Simulation summary

formula, space group, system, theory, DOS near EF (about ±0.4 eV) [states/eV per atom]
BaCuZnAl, R3m, "Cd atom occupying an Al lattice site, 1 in 8", r²SCAN, 0.518